| Formula | Space group | Functional | Direct absorption onset at α = 10 μm⁻¹ [eV] | α$_{dir}$(589 nm) [per μm] | η$_{max}$ of an ideal 0.5 μm thick solar cell (direct transitions only) [%] |
|---|---|---|---|---|---|
| Tl2AgRhF6 | Fm-3m | r2SCAN shifted to the HSE06 gap | 4.34 | 0.00 | 0.8 |